Calculated properties

## hcp Ru(10-10) with 7.6 N atoms per nm², deposited at random and annealed, mean of 2 samples, cut with its top layer 0.78 Å above the next, 92 Å² surface cell
r2SCAN results
mean length of the Ru–N bonds joining the added atoms to the substrate: 1.96 angstrom

## the reaction CCC* → C2* + C* on Al-terminated γ-TiAl(110)
harmonic transition-state theory on rev-vdW-DF2 results
remark: this method missed its lab check on barriers; the surface itself rearranges; a much lower path may exist
log₁₀ of the forward rate constant k_f (s⁻¹) at 200 °C: -3.0
log₁₀ of the forward rate constant k_f (s⁻¹) at 300 °C: -0.1
log₁₀ of the forward rate constant k_f (s⁻¹) at 400 °C: 1.9
log10 of the reverse rate coefficient in s⁻¹ per surface site at 300 °C, for unit coverages of the reacting species: 3.4

## SiO2(101) (α-cristobalite, single SiOH: 4.9 nm⁻²), C atom (in C3H7O2Si; bonded to H and 2 O) of the adsorbed product of the step O-SiMe2(NMe2)* + HCOOH → O-SiMe2(O2CH)* + HNMe2 (earlier: SiMe2(NMe2)2 binds at O-H and loses NMe2 as HNMe2), at a coverage of 0.61/nm²
r2SCAN ΔSCF on r2SCAN+rVV10 geometries results
remark: its lab check passed, but had no case like this; the product may have lower forms; less sure, as electrons probably drifted into a level that the hole pulls down
C 1s core-electron binding energy (CEBE) from the adsorbate-free substrate's vacuum level on a scale anchored to one measured line: 295.54 eV

## gas-phase dissociative electron attachment e⁻ + MoCl3(PMe3)2 → MoCl2(PMe3)2 + Cl⁻
PBE0-D3(BJ)//ωB97X-D3(BJ) results
remark: not checked against measurements; a ground state's spin is unsure
thermochemical onset at 0 K: 0.13 eV

## cubic Pt (Fm-3m, no. 225), Cl–vacancy complex, chlorine uptake from gaseous Cl2 at a site bordered by 9 Pt, counting the cost of creating the vacancy
r2SCAN results
remark: not checked against measurements; run without spin, though r2SCAN would give the crystal moments
E_sol (no ZPE): 2.59 eV
ZPE-corrected solution energy: 2.61 eV

## monoclinic InGaZnO4 (P2/m, no. 10), Cr_Ga center, Ga and Zn ordered in rows, charge 0, spin 3/2, about Cs symmetry, nucleus: O with 1 Cr at 1.90 Å, 2 Zn at 1.98 Å and 1 Ga at 2.14 Å, 1.9 Å from the atom with the most spin
HSE06 results
integrated p spin density inside the atomic PAW sphere: -0.001 electrons

## SiCl2CH3* dissociation to CH3* + SiCl2* on TaSi2(10-12)-Si
harmonic transition-state theory on rev-vdW-DF2 results
remark: this method missed its lab check on barriers
log₁₀ of the forward rate constant k_f (s⁻¹) at 200 °C: 4.1
log₁₀ of the forward rate constant k_f (s⁻¹) at 300 °C: 5.5
log₁₀ of the forward rate constant k_f (s⁻¹) at 400 °C: 6.5
log10 of the reverse rate coefficient in s⁻¹ per surface site at 300 °C, for unit coverages of the reacting species: 6.3

## near-interface Al_In after H addition in a stack of amorphous Al2O3 on (001)-oriented bixbyite In2O3, at a depth of 6.6 Å from interface 1 in bixbyite In2O3
HSE06 results
remark: one site in one model; not checked against measurements
ΔE_rxn of passivation at E_F = (E_c + E_v)/2 of bixbyite In2O3 (reference: H2 molecules, negative = exothermic): -1.72 eV

## HF-mediated Si–O bond scission in the SiO2 model cluster Si(OSiH3)2(OCH3)-OSiH3 in water, 3 added explicit waters, c(etchant) = 1 mol/L, along the associative path
r2SCAN-D4/SMD//B3LYP-D4 results
remark: this method missed its lab check; in ωB97M-V/SMD it lies below a neighboring minimum, so is no barrier from that side
ΔG of TS2 vs. separated reactants (H transfer, 25 °C): 37.3 kJ/mol
G(TS3, Si-O breaking) − ΣG(isolated reactants) at 25 °C: 46.1 kJ/mol

## Ruddlesden-Popper Sr3Zr2O7, (001) film at -2% biaxial strain, space group Cmc21
DD-PBE0 on r2SCAN+rVV10 geometries results
remark: not checked against measurements
calculated band gap: 6.03 eV

## W(110)/Ta3SiN2/W(110) heterostructure with bcc W and a melt-and-quench Ta3SiN2 layer of about 10 Å, small samples, N = 3, lowest-energy one taken, film stack named from the bottom layer upward, close-packed directions parallel
r2SCAN results
remark: a learned potential made the glass
mean net Bader charge on interlayer Ta: 1.23 e
mean net Bader charge on interlayer Si: -0.45 e
mean net Bader charge on interlayer N: -1.75 e

## CuAu-ordered Ga0.5Al0.5As (P-4m2, no. 115), In_Al center, ordered alloy
HSE06 results
only stable charge state q: 0.00 e